First-principles data

- Cu6 Rb1 Sb2(0001) surface (space group R-3m): r²SCAN surface energy γ 0.32 J/m2
- Li1 S2 Sn1(11-22) surface (space group P-3m1): r2SCAN+rVV10 surface energy γ 0.32 J/m2